Relaxed structures from a DFT study of Ta(NMe2)5 adsorbed on GaN(0001), with NH2 on three in four of the top Ga atoms and NH3 on the rest

They can include metastable forms and reference structures, such as a clean host or a free molecule. Learned potentials proposed many of the starting structures, and made any amorphous part.

A slab (C10Ga48H66N65Ta), relaxed in r2SCAN+rVV10 with the first 57 atoms held:
190
Lattice="11.0056 0 0 -5.5028 9.5311 0 0 0 36" pbc="T T F"
H 1.828 0.011 5
H -0.904 1.588 5
H 1.828 3.165 5
H 7.331 3.188 5
H 4.598 4.766 5
H 7.33 6.342 5
H 1.827 6.365 5
H -0.904 7.942 5
H 1.828 9.52 5
N 7.339 0.003 6.02
N 4.586 1.588 5.954
N 10.085 1.588 6.02
N 1.836 3.18 6.02
N 7.339 3.174 6.02
N -0.917 4.766 5.954
N 4.582 4.766 6.02
N -3.667 6.357 6.02
N 1.836 6.351 6.02
N -0.921 7.942 6.02
N 4.586 7.943 5.954
N -3.667 9.528 6.02
Ga 3.708 0.068 6.603
Ga 0.917 1.588 6.64
Ga 6.341 1.589 6.604
Ga 3.708 3.109 6.603
Ga -1.795 3.245 6.604
Ga 0.839 4.766 6.603
Ga 6.42 4.766 6.64
Ga -1.795 6.286 6.603
Ga 3.708 6.422 6.603
Ga 0.917 7.943 6.64
Ga 6.342 7.943 6.603
Ga 3.708 9.463 6.604
N 3.668 0 8.56
N 9.171 0 8.56
N 0.917 1.589 8.56
N 6.42 1.589 8.56
N -1.834 3.177 8.56
N 3.668 3.177 8.56
N 0.917 4.766 8.56
N 6.42 4.766 8.56
N -1.834 6.354 8.56
N 3.668 6.354 8.56
N -4.586 7.943 8.56
N 0.917 7.943 8.56
Ga 1.834 0 9.198
Ga 7.337 0 9.198
Ga -0.917 1.589 9.198
Ga 4.586 1.589 9.198
Ga 1.834 3.177 9.198
Ga 7.337 3.177 9.198
Ga -0.917 4.766 9.198
Ga 4.586 4.766 9.198
Ga -3.668 6.354 9.198
Ga 1.834 6.354 9.198
Ga -0.917 7.943 9.198
Ga 4.586 7.943 9.198
N 1.836 0.004 11.144
N -0.912 1.586 11.137
N 4.586 1.586 11.146
N 1.83 3.172 11.137
N 7.337 3.183 11.137
N -0.919 4.767 11.146
N 4.591 4.765 11.136
N 1.831 6.361 11.137
N 7.334 6.355 11.144
N -0.915 7.94 11.145
N 4.587 7.944 11.146
N 1.829 9.528 11.137
Ga 9.164 0.006 11.781
Ga 0.917 1.588 11.805
Ga 6.427 1.593 11.781
Ga 3.664 3.182 11.776
Ga 9.172 3.17 11.781
Ga 0.923 4.767 11.778
Ga 6.421 4.767 11.8
Ga 3.666 6.349 11.777
Ga -1.839 6.356 11.793
Ga -4.581 7.948 11.791
Ga 0.916 7.944 11.805
Ga -1.833 9.525 11.793
N 9.155 0.007 13.722
N 0.917 1.586 13.745
N 6.432 1.6 13.722
N 3.661 3.184 13.713
N 9.176 3.163 13.722
N 0.927 4.768 13.716
N 6.421 4.769 13.738
N 3.665 6.345 13.715
N -1.845 6.351 13.747
N 0.915 7.944 13.745
N -4.584 7.957 13.744
N -1.826 9.524 13.747
Ga 4.592 1.602 14.284
Ga -0.908 4.754 14.288
Ga 4.57 7.944 14.282
Ga 1.844 0.015 14.409
Ga 7.323 0.003 14.399
Ga 10.093 1.577 14.399
Ga 1.831 3.18 14.394
Ga 7.345 3.192 14.393
Ga 4.585 4.761 14.39
Ga 1.838 6.356 14.396
Ga 7.317 6.358 14.402
Ga -0.91 7.927 14.409
N 7.176 0.069 16.313
N 1.986 0.163 16.313
N 10.101 1.421 16.315
N 4.651 1.688 16.275
N 1.732 3.196 16.306
N 7.477 3.285 16.303
N -0.852 4.661 16.279
N 4.625 4.656 16.301
N 1.904 6.426 16.31
N 7.109 6.399 16.303
N -0.85 7.729 16.313
N 4.464 7.951 16.269
H 4.697 2.692 16.541
H -0.007 4.116 16.541
H 3.576 7.484 16.536
H 5.493 1.169 16.58
H 3.793 1.273 16.647
H 1.841 2.218 16.589
H -1.721 4.196 16.593
H 5.407 5.251 16.583
H 1.004 6.821 16.595
H 5.253 7.417 16.641
H 4.486 8.936 16.582
H 8.03 0.451 16.713
H -0.07 1.869 16.682
H 9.347 1.984 16.701
H 7.383 2.351 16.693
H 2.555 3.641 16.703
H 6.664 3.77 16.675
H 3.821 5.133 16.699
H 1.877 5.487 16.699
H -0.777 5.61 16.656
H -3.647 7.29 16.715
H -1.742 7.472 16.716
H 1.65 8.652 16.679
H -2.852 9.04 16.711
H 1.12 0.086 16.835
H 7.595 5.67 16.814
H -0.482 8.516 16.836
H 3.312 2.426 18.735
H -2.354 5.907 18.685
H 3.776 6.363 18.652
H 5.553 6.381 18.68
H 6.315 1.89 18.82
H 8.089 1.897 18.777
H 8.568 4.19 19.124
H 3.313 4.146 19.153
C 4.66 6.555 19.283
C 7.211 1.758 19.428
C -2.403 5.199 19.529
H 4.621 7.625 19.549
C 3.304 3.142 19.571
H 7.242 0.713 19.774
H -3.598 7.52 19.785
H 4.483 0.849 20.001
H 2.352 2.987 20.101
H -1.462 5.327 20.087
N 4.44 2.929 20.445
N 7.447 5.473 20.359
N 7.221 2.686 20.531
N 4.669 5.719 20.456
H 9.339 2.651 20.697
H 2.554 5.74 20.65
C -3.569 6.889 20.688
C 4.451 1.536 20.862
Ta 5.945 4.214 20.954
C 3.466 5.931 21.237
H -2.654 7.163 21.235
C 8.433 2.527 21.311
H 6.575 7.142 21.307
H 3.533 1.298 21.42
H 5.308 1.321 21.5
H 3.41 6.973 21.588
H 8.481 1.521 21.755
H 8.48 3.256 22.121
H 3.442 5.278 22.111
N 5.952 4.269 22.931
H 7.612 5.55 23.082
H 4.295 2.998 23.171
C 6.903 5.027 23.722
C 5.017 3.548 23.774
H 6.391 5.771 24.349
H 5.541 2.833 24.423
H 4.464 4.24 24.425
H 7.47 4.366 24.393

A slab (C10Ga48H66N65Ta), relaxed in r2SCAN+rVV10 with the first 57 atoms held:
190
Lattice="11.0056 0 0 -5.5028 9.5311 0 0 0 36" pbc="T T F"
H 1.828 0.011 5
H -0.904 1.588 5
H 1.828 3.165 5
H 7.331 3.188 5
H 4.598 4.766 5
H 7.33 6.342 5
H 1.827 6.365 5
H -0.904 7.942 5
H 1.828 9.52 5
N 7.339 0.003 6.02
N 4.586 1.588 5.954
N 10.085 1.588 6.02
N 1.836 3.18 6.02
N 7.339 3.174 6.02
N -0.917 4.766 5.954
N 4.582 4.766 6.02
N -3.667 6.357 6.02
N 1.836 6.351 6.02
N -0.921 7.942 6.02
N 4.586 7.943 5.954
N -3.667 9.528 6.02
Ga 3.708 0.068 6.603
Ga 0.917 1.588 6.64
Ga 6.341 1.589 6.604
Ga 3.708 3.109 6.603
Ga -1.795 3.245 6.604
Ga 0.839 4.766 6.603
Ga 6.42 4.766 6.64
Ga -1.795 6.286 6.603
Ga 3.708 6.422 6.603
Ga 0.917 7.943 6.64
Ga 6.342 7.943 6.603
Ga 3.708 9.463 6.604
N 3.668 0 8.56
N 9.171 0 8.56
N 0.917 1.589 8.56
N 6.42 1.589 8.56
N -1.834 3.177 8.56
N 3.668 3.177 8.56
N 0.917 4.766 8.56
N 6.42 4.766 8.56
N -1.834 6.354 8.56
N 3.668 6.354 8.56
N -4.586 7.943 8.56
N 0.917 7.943 8.56
Ga 1.834 0 9.198
Ga 7.337 0 9.198
Ga -0.917 1.589 9.198
Ga 4.586 1.589 9.198
Ga 1.834 3.177 9.198
Ga 7.337 3.177 9.198
Ga -0.917 4.766 9.198
Ga 4.586 4.766 9.198
Ga -3.668 6.354 9.198
Ga 1.834 6.354 9.198
Ga -0.917 7.943 9.198
Ga 4.586 7.943 9.198
N 1.836 0.004 11.145
N -0.911 1.586 11.137
N 4.586 1.587 11.146
N 1.831 3.172 11.136
N 7.337 3.183 11.137
N -0.919 4.766 11.146
N 4.593 4.764 11.136
N 1.833 6.36 11.136
N 7.333 6.354 11.144
N -0.916 7.94 11.144
N 4.588 7.944 11.146
N 1.829 9.529 11.137
Ga 9.165 0.005 11.78
Ga 0.918 1.588 11.805
Ga 6.427 1.593 11.781
Ga 3.665 3.182 11.777
Ga 9.171 3.169 11.781
Ga 0.924 4.767 11.777
Ga 6.422 4.766 11.804
Ga 3.668 6.349 11.775
Ga -1.84 6.356 11.791
Ga -4.58 7.947 11.792
Ga 0.916 7.943 11.8
Ga -1.833 9.526 11.792
N 9.156 0.006 13.721
N 0.919 1.587 13.745
N 6.432 1.6 13.722
N 3.663 3.185 13.715
N 9.175 3.161 13.722
N 0.928 4.768 13.715
N 6.423 4.768 13.744
N -1.846 6.349 13.744
N 3.668 6.345 13.712
N 0.915 7.943 13.738
N -4.582 7.955 13.747
N -1.825 9.524 13.747
Ga 4.592 1.603 14.287
Ga -0.909 4.753 14.283
Ga 4.572 7.942 14.283
Ga 1.846 0.015 14.409
Ga 7.322 0.001 14.393
Ga 10.094 1.576 14.398
Ga 1.833 3.18 14.395
Ga 7.346 3.188 14.399
Ga 4.586 4.763 14.393
Ga 1.84 6.357 14.389
Ga 7.321 6.356 14.409
Ga -0.909 7.925 14.402
N 7.176 0.069 16.304
N 1.988 0.167 16.313
N 10.113 1.416 16.311
N 4.645 1.7 16.278
N 1.739 3.202 16.31
N 7.478 3.272 16.315
N -0.861 4.657 16.271
N 4.622 4.669 16.305
N 1.912 6.444 16.299
N 7.122 6.405 16.313
N -0.84 7.725 16.303
N 4.471 7.952 16.273
H 4.695 2.704 16.539
H -0.012 4.121 16.537
H 3.578 7.491 16.541
H 5.481 1.18 16.592
H 1.847 2.225 16.594
H -1.725 4.184 16.585
H 5.414 5.252 16.587
H -0.793 5.607 16.644
H 1.005 6.825 16.581
H 5.259 7.416 16.645
H 4.5 8.941 16.577
H 8.032 0.456 16.693
H 3.786 1.291 16.654
H -0.061 1.871 16.677
H 9.355 1.963 16.711
H 7.367 2.338 16.7
H 2.565 3.649 16.698
H 6.672 3.771 16.682
H 3.825 5.159 16.702
H 1.9 5.51 16.697
H -3.648 7.306 16.711
H -1.735 7.495 16.717
H 1.661 8.653 16.676
H -2.845 9.053 16.716
H 1.123 0.091 16.836
H 7.62 5.692 16.834
H -0.45 8.51 16.813
H 0.894 4.876 18.659
H -0.005 6.408 18.682
H 4.558 6.421 18.713
H -1.106 9.36 18.673
H 8.13 1.333 18.766
H 3.522 9.332 18.795
H 5.929 0.605 19.113
H 3.053 5.589 19.133
C 0.295 5.552 19.29
C 8.696 0.64 19.41
C 5.035 0.135 19.518
C 3.933 6.073 19.549
H -0.611 4.989 19.571
H 9.589 1.191 19.747
H -1.897 7.484 19.767
H 5.347 8.237 19.944
H 4.459 0.887 20.078
H 4.529 5.321 20.088
N -0.134 8.524 20.345
N 3.564 7.177 20.414
N 7.901 0.181 20.52
N 1.029 5.987 20.451
H 2.061 4.14 20.646
H 6.874 2.032 20.708
C -1.361 7.816 20.671
C 4.775 7.876 20.814
Ta 1.705 7.843 20.937
C 1.453 4.843 21.236
H -2.049 8.476 21.22
C 7.444 1.307 21.311
H -1.158 6.94 21.287
H 5.44 7.199 21.369
H 4.545 8.732 21.449
H 0.581 4.282 21.606
H 8.298 1.851 21.743
H 6.802 0.98 22.13
H 2.045 5.154 22.098
N 1.664 7.821 22.914
H 3.592 7.018 23.144
H -0.274 8.619 23.075
C 0.532 8.256 23.711
C 2.759 7.369 23.751
H 0.143 7.433 24.326
H 2.439 6.543 24.402
H 3.12 8.178 24.401
H 0.822 9.068 24.393

A slab (C10Ga48H66N65Ta), relaxed in r2SCAN+rVV10 with the first 57 atoms held:
190
Lattice="11.0056 0 0 -5.5028 9.5311 0 0 0 36" pbc="T T F"
H 1.828 0.011 5
H -0.904 1.588 5
H 1.828 3.165 5
H 7.331 3.188 5
H 4.598 4.766 5
H 7.33 6.342 5
H 1.827 6.365 5
H -0.904 7.942 5
H 1.828 9.52 5
N 7.339 0.003 6.02
N 4.586 1.588 5.954
N 10.085 1.588 6.02
N 1.836 3.18 6.02
N 7.339 3.174 6.02
N -0.917 4.766 5.954
N 4.582 4.766 6.02
N -3.667 6.357 6.02
N 1.836 6.351 6.02
N -0.921 7.942 6.02
N 4.586 7.943 5.954
N -3.667 9.528 6.02
Ga 3.708 0.068 6.603
Ga 0.917 1.588 6.64
Ga 6.341 1.589 6.604
Ga 3.708 3.109 6.603
Ga -1.795 3.245 6.604
Ga 0.839 4.766 6.603
Ga 6.42 4.766 6.64
Ga -1.795 6.286 6.603
Ga 3.708 6.422 6.603
Ga 0.917 7.943 6.64
Ga 6.342 7.943 6.603
Ga 3.708 9.463 6.604
N 3.668 0 8.56
N 9.171 0 8.56
N 0.917 1.589 8.56
N 6.42 1.589 8.56
N -1.834 3.177 8.56
N 3.668 3.177 8.56
N 0.917 4.766 8.56
N 6.42 4.766 8.56
N -1.834 6.354 8.56
N 3.668 6.354 8.56
N -4.586 7.943 8.56
N 0.917 7.943 8.56
Ga 1.834 0 9.198
Ga 7.337 0 9.198
Ga -0.917 1.589 9.198
Ga 4.586 1.589 9.198
Ga 1.834 3.177 9.198
Ga 7.337 3.177 9.198
Ga -0.917 4.766 9.198
Ga 4.586 4.766 9.198
Ga -3.668 6.354 9.198
Ga 1.834 6.354 9.198
Ga -0.917 7.943 9.198
Ga 4.586 7.943 9.198
N 1.836 0.003 11.144
N -0.912 1.586 11.138
N 4.586 1.587 11.146
N 1.83 3.173 11.136
N 7.338 3.184 11.137
N -0.919 4.766 11.146
N 4.592 4.765 11.136
N 1.832 6.36 11.136
N 7.334 6.355 11.144
N -0.915 7.94 11.144
N 4.588 7.944 11.146
N 1.83 9.528 11.137
Ga 9.165 0.004 11.781
Ga 0.917 1.588 11.804
Ga 6.428 1.593 11.78
Ga 3.665 3.182 11.776
Ga 9.172 3.169 11.782
Ga 0.923 4.768 11.777
Ga 6.421 4.767 11.802
Ga 3.666 6.349 11.777
Ga -1.839 6.356 11.791
Ga -4.581 7.947 11.792
Ga 0.917 7.944 11.803
Ga -1.833 9.526 11.791
N 9.158 0.005 13.722
N 0.919 1.587 13.743
N 6.433 1.6 13.72
N 3.663 3.183 13.714
N 9.175 3.162 13.724
N 0.927 4.769 13.715
N 6.421 4.769 13.741
N -1.845 6.349 13.744
N 3.664 6.346 13.716
N 0.915 7.944 13.743
N -4.584 7.956 13.746
N -1.825 9.524 13.745
Ga 4.594 1.601 14.284
Ga -0.909 4.754 14.287
Ga 4.572 7.942 14.288
Ga 1.846 0.016 14.408
Ga 7.325 0.003 14.394
Ga -0.911 1.575 14.398
Ga 1.831 3.18 14.391
Ga 7.345 3.19 14.396
Ga 4.583 4.762 14.389
Ga 1.837 6.356 14.397
Ga 7.32 6.357 14.403
Ga -0.91 7.927 14.403
N 7.193 0.074 16.308
N 1.991 0.167 16.311
N 10.109 1.413 16.311
N 4.661 1.691 16.273
N 1.729 3.201 16.302
N 7.473 3.289 16.308
N -0.858 4.661 16.28
N 4.618 4.672 16.302
N 1.9 6.435 16.311
N 7.119 6.405 16.304
N -0.852 7.73 16.303
N 4.467 7.94 16.281
H 4.704 2.694 16.537
H -0.013 4.116 16.543
H 3.574 7.479 16.545
H 5.503 1.178 16.585
H 1.844 2.225 16.585
H -1.728 4.194 16.587
H 5.411 5.259 16.571
H 0.998 6.83 16.591
H 4.496 8.925 16.593
H 8.061 0.442 16.689
H 3.806 1.279 16.653
H -0.067 1.869 16.681
H 9.35 1.962 16.705
H 7.388 2.359 16.71
H 2.548 3.652 16.698
H 6.661 3.777 16.677
H 3.821 5.165 16.696
H 1.875 5.5 16.708
H -0.784 5.61 16.655
H -3.657 7.304 16.71
H 5.254 7.402 16.651
H -1.746 7.473 16.703
H 1.662 8.655 16.671
H -2.847 9.047 16.711
H 1.124 0.095 16.834
H 7.607 5.687 16.827
H -0.493 8.523 16.823
H 2.884 1.837 18.661
H 8.879 2.776 18.748
H 5.891 5.438 18.726
H 3.867 3.316 18.751
H 0.449 8.764 18.761
H 7.932 1.282 18.882
H 4.483 0.149 19.165
H 7.317 4.494 19.184
C 3.221 2.65 19.327
C 8.555 1.983 19.442
H 2.312 3.206 19.609
C 6.489 5.081 19.577
C -0.196 9.104 19.586
H 9.467 1.455 19.765
H 3.927 5.396 19.986
H 6.896 5.975 20.076
H -0.607 8.198 20.058
H 2.332 8.786 20.144
N 6.064 0.37 20.528
N 3.911 2.133 20.483
N 5.676 4.294 20.482
H 2.7 0.39 20.593
N 7.829 2.526 20.563
H -1.96 4.266 20.673
C 4.509 5.073 20.863
Ta 5.859 2.338 21.033
C 1.706 9.127 20.983
C 3.052 1.227 21.218
C 8.664 3.449 21.305
H 4.817 5.986 21.394
H 3.85 4.5 21.516
H 1.369 8.225 21.515
H 2.157 1.752 21.585
H 7.834 0.18 21.659
H -1.465 2.93 21.722
H 3.57 0.801 22.079
H 8.114 3.9 22.133
N 5.818 2.363 23.013
H 5.762 0.274 23.234
H 5.865 4.457 23.188
C 5.777 1.175 23.845
C 5.827 3.57 23.819
H 4.928 3.631 24.448
H 6.652 1.128 24.508
H 4.881 1.174 24.482
H 6.699 3.588 24.488

A slab (C10Ga48H66N65Ta), relaxed in r2SCAN+rVV10 with the first 57 atoms held:
190
Lattice="11.0056 0 0 -5.5028 9.5311 0 0 0 36" pbc="T T F"
H 1.828 0.011 5
H -0.904 1.588 5
H 1.828 3.165 5
H 7.331 3.188 5
H 4.598 4.766 5
H 7.33 6.342 5
H 1.827 6.365 5
H -0.904 7.942 5
H 1.828 9.52 5
N 7.339 0.003 6.02
N 4.586 1.588 5.954
N 10.085 1.588 6.02
N 1.836 3.18 6.02
N 7.339 3.174 6.02
N -0.917 4.766 5.954
N 4.582 4.766 6.02
N -3.667 6.357 6.02
N 1.836 6.351 6.02
N -0.921 7.942 6.02
N 4.586 7.943 5.954
N -3.667 9.528 6.02
Ga 3.708 0.068 6.603
Ga 0.917 1.588 6.64
Ga 6.341 1.589 6.604
Ga 3.708 3.109 6.603
Ga -1.795 3.245 6.604
Ga 0.839 4.766 6.603
Ga 6.42 4.766 6.64
Ga -1.795 6.286 6.603
Ga 3.708 6.422 6.603
Ga 0.917 7.943 6.64
Ga 6.342 7.943 6.603
Ga 3.708 9.463 6.604
N 3.668 0 8.56
N 9.171 0 8.56
N 0.917 1.589 8.56
N 6.42 1.589 8.56
N -1.834 3.177 8.56
N 3.668 3.177 8.56
N 0.917 4.766 8.56
N 6.42 4.766 8.56
N -1.834 6.354 8.56
N 3.668 6.354 8.56
N -4.586 7.943 8.56
N 0.917 7.943 8.56
Ga 1.834 0 9.198
Ga 7.337 0 9.198
Ga -0.917 1.589 9.198
Ga 4.586 1.589 9.198
Ga 1.834 3.177 9.198
Ga 7.337 3.177 9.198
Ga -0.917 4.766 9.198
Ga 4.586 4.766 9.198
Ga -3.668 6.354 9.198
Ga 1.834 6.354 9.198
Ga -0.917 7.943 9.198
Ga 4.586 7.943 9.198
N 1.834 0.003 11.144
N -0.912 1.585 11.137
N 4.586 1.587 11.146
N 1.83 3.172 11.136
N 7.337 3.183 11.137
N -0.918 4.766 11.146
N 4.591 4.766 11.136
N 1.832 6.36 11.137
N 7.333 6.354 11.143
N -0.915 7.94 11.144
N 4.587 7.944 11.147
N 1.83 9.527 11.137
Ga 9.164 0.005 11.783
Ga 0.916 1.588 11.805
Ga 6.428 1.592 11.779
Ga 3.664 3.183 11.777
Ga 9.172 3.169 11.781
Ga 0.924 4.767 11.777
Ga 6.42 4.766 11.803
Ga 3.666 6.349 11.778
Ga -1.84 6.356 11.789
Ga -4.582 7.946 11.791
Ga 0.916 7.944 11.804
Ga -1.834 9.526 11.789
N 9.156 0.006 13.725
N 0.917 1.587 13.745
N 6.433 1.598 13.718
N 3.662 3.187 13.715
N 9.175 3.162 13.722
N 0.928 4.767 13.716
N 6.421 4.767 13.742
N -1.845 6.35 13.741
N 3.664 6.345 13.717
N 0.914 7.944 13.744
N -4.584 7.953 13.745
N -1.827 9.526 13.742
Ga 4.593 1.603 14.278
Ga -0.908 4.755 14.281
Ga 4.57 7.942 14.285
Ga 1.844 0.013 14.405
Ga 7.323 0.003 14.399
Ga 10.093 1.577 14.402
Ga 1.832 3.18 14.397
Ga 7.345 3.186 14.393
Ga 4.585 4.763 14.396
Ga 1.836 6.356 14.396
Ga 7.321 6.355 14.403
Ga -0.914 7.928 14.401
N 7.178 0.068 16.315
N 1.968 0.167 16.306
N 10.104 1.422 16.319
N 4.65 1.695 16.264
N 1.735 3.2 16.311
N 7.479 3.265 16.304
N -0.857 4.663 16.272
N 4.62 4.672 16.311
N 1.894 6.436 16.31
N 7.124 6.396 16.303
N -0.866 7.73 16.3
N 4.459 7.944 16.275
H 4.694 2.697 16.534
H -0.007 4.129 16.54
H 3.566 7.483 16.54
H 5.487 1.177 16.581
H 3.792 1.279 16.633
H 1.843 2.221 16.592
H -1.721 4.181 16.573
H 5.416 5.255 16.585
H -0.802 5.614 16.645
H 0.989 6.826 16.586
H 4.487 8.928 16.591
H 8.036 0.442 16.711
H -0.074 1.886 16.684
H 9.341 1.973 16.706
H 7.359 2.334 16.696
H 2.558 3.646 16.705
H 6.687 3.78 16.678
H 3.824 5.164 16.706
H 1.875 5.502 16.71
H -3.678 7.301 16.709
H 5.243 7.407 16.651
H -1.764 7.485 16.7
H 1.651 8.648 16.673
H -2.884 9.05 16.735
H 1.092 0.118 16.814
H 7.629 5.695 16.833
H -0.491 8.512 16.826
H 3.159 1.067 18.598
H 8.464 4.324 18.609
H -0.153 6.668 18.828
H 5.488 6.717 18.835
H -4.641 8.261 18.788
H 0.741 8.194 18.908
H 4.547 0.098 19.139
H 7.092 5.281 19.185
C 5.795 7.591 19.434
C 3.682 0.666 19.477
C 7.968 4.723 19.505
C 0.396 7.329 19.498
H 1.098 0.962 19.59
H -0.447 4.428 19.626
H 4.868 8.107 19.733
H 1.305 6.806 19.836
H 4.041 1.535 20.05
H 7.631 3.847 20.08
N -2.132 5.548 20.286
N -2.724 9.378 20.267
C 1.581 0.632 20.523
C -0.936 4.764 20.554
N 6.582 7.198 20.578
N -0.429 7.737 20.611
H 6.137 0.022 20.897
H 5.498 5.392 20.861
Ta -2.427 7.465 20.931
H 0.853 0.067 21.102
H 1.84 1.544 21.081
H -1.2 3.856 21.116
H -0.21 5.332 21.133
C 5.813 6.29 21.413
C 0.309 8.662 21.454
H 4.897 6.781 21.776
H 1.218 8.183 21.849
H 6.396 5.967 22.277
H -0.297 8.995 22.297
N -2.442 7.468 22.904
H -1.328 5.698 23.092
H -3.558 9.239 23.072
C -1.794 6.46 23.716
C -3.096 8.482 23.704
H -3.879 8.04 24.338
H -2.517 5.962 24.378
H -1.016 6.906 24.352
H -2.377 8.984 24.367
